Compound & Space group & Case & Theory & Lattice thermal conductivity along the c axis at 300 K (BTE, r2SCAN) [W/(m K)] \\
\hline
ZnSb2 & P4_12_12 & temperature: 300 & r2SCAN+rVV10 & 5.07 \\